Compound	Space group	Case	Theory	Remark	Integrated spin magnetization in the atom's Voronoi volume [electrons]
diamond cubic Si	Fd-3m	vacancy of Si next to interstitial Li, charge +1, spin 1, about Cs symmetry, nucleus: Si with 4 Si at 2.36 to 2.37 Å, 3.68 Å from the atom with the most spin, mean of 2 alike	DD-PBE0 on HSE06 geometries	-	0.035
polar orthorhombic HfO2	Pca21	nitrogen substituting for oxygen, charge +2, spin 1/2, on the O site with 3 Hf at a mean 2.10 Å, about C1 symmetry, nucleus: Hf with 6 O at 2.05 to 2.20 Å and 1 N at 2.20 Å, 2.2 Å from the atom with the most spin	DD-PBE0 on HSE06 geometries	the electron may be partly the host's own	-0.007
4H-SiC	-	iron substituting for silicon, 4H polytype, charge +2, spin 1, on the hexagonal site of Si, about C3v symmetry, nucleus: Si with 4 C at 1.88 to 1.89 Å, 5.33 Å from the atom with the most spin, mean of 9 alike	r2SCAN on HSE06 geometries	may be spin-contaminated	0.001
low quartz (SiO2)	-	yttrium substituting for silicon, charge 0, spin 1/2, about C1 symmetry, nucleus: Si with 4 O at 1.60 to 1.61 Å, 3.53 Å from the atom with the most spin	HSE06	-	0.000
monoclinic ZrO2	-	hydrogen–hydrogen defect pair (H(i)–H(i)), charge -1, spin 1/2, about C1 symmetry, nucleus: Zr with 7 O at 2.06 to 2.28 Å, 3.32 Å from the atom with the most spin	r2SCAN on HSE06 geometries	this charge is never the stable one	0.039
β-Si3N4	-	oxygen–silicon defect pair (O(i)–Si(N)), charge 0, spin 1/2, on the N site with 3 Si at a mean 1.74 Å, about C1 symmetry, nucleus: Si with 4 N at 1.72 to 1.82 Å, 3.0 Å from the atom with the most spin	r2SCAN on HSE06 geometries	this charge is never the stable one	0.008